MgO(100) with each replaced O exchanged for 2 F, 8.5 per nm², starting from the bare surface, recoil ejection of MgF from the surface, kick along the outward normal to the group MgF as a whole with ligands that it shared with its neighbours, which has 3 Mg-F, 1 Mg-O and 1 F-Mg bonds to the surface and whose Mg is outermost, 1.41 nm² cell at 0 K; r2SCAN molecular dynamics (remark: not checked against measurements); estimated outward kinetic energy E_k retained by MgF2 after ejection by a recoil of 9.7 eV 0.22 eV; estimated outward kinetic energy E_k retained by MgF2 after ejection by a recoil of 13.68 eV 1.57 eV; estimated outward kinetic energy E_k retained by MgF2 after ejection by a recoil of 14.44 eV 1.43 eV